First-principles data

Task: estimate the PBEsol result for cubic LiVIrAl [F-43m].
Answer: VRH shear modulus G 98.74 GPa, modulus of elasticity (Hill average) 249.7 GPa, elastic tensor component C11 258.2 GPa, elastic tensor component C12 135.9 GPa, elastic tensor component C44 136.1 GPa and Poisson's ratio (Voigt–Reuss–Hill average) 0.264

Q: What does PET-OMat-S (machine-learned potential) give for tetragonal BaPdPb3 [I4mm]?
A: The VRH shear modulus G is 15.19 GPa, the modulus of elasticity (Hill average) is 40.76 GPa, the elastic tensor component C11 is 63.33 GPa, the elastic tensor component C12 is 35.46 GPa, the elastic tensor component C13 is 31.37 GPa and the elastic tensor component C33 is 64.07 GPa.

Task: estimate the PET-OMat-S (machine-learned potential) result for orthorhombic MoVSi [Pnma].
Answer: VRH shear modulus G 111.0 GPa, modulus of elasticity (Hill average) 283.2 GPa, Poisson's ratio (Voigt–Reuss–Hill average) 0.275, longitudinal wave velocity of the polycrystalline aggregate 7.166 km/s, polycrystalline shear wave velocity 3.992 km/s and Debye temperature from elastic constants 550.4 K

Q: What does GFN1-xTB (tight binding) give for trigonal Ga6NP4As [P3m1]?
A: The VRH shear modulus G is 35.61 GPa, the modulus of elasticity (Hill average) is 91.00 GPa, the elastic tensor component C11 is 122.3 GPa, the elastic tensor component C12 is 47.94 GPa, the elastic tensor component C13 is 34.87 GPa and the elastic tensor component C33 is 134.7 GPa.